First-principles data

crystal  case  theory  remark  activation energy of the vacancy hop relative to Ti's own (barrier difference less binding) [eV]
Au on Ti's site in amorphous TiB2  mean over sites  RPBE on r²SCAN geometries  not checked against measurements; a learned potential made the glass; other atoms move most in some hops; some hops don't start from their lowest state; some hops differ from the host atom's; some hops end in hardly any well; sites were chosen for an easy hop of the host's atom  -1.07
amorphous TiN with one Ti atom replaced by Au  averaged over sites  PBEsol on r²SCAN geometries  not checked against measurements; a learned potential made the glass; some hops differ from the host atom's; other atoms move most in some hops; some hops don't start from their lowest state; only 2 sites gave a value; sites were chosen for an easy hop of the host's atom  -1.54